Computed values

We ran PBEsol+D3(BJ) on tetragonal In$_3$GaAl$_2$Sb$_6$ (P$\bar{4}$m2, tetragonal) (remark: doubtful: it includes the strain energy of another functional's geometry) and found that its ΔE$_f$ is 0.00 eV atom⁻¹.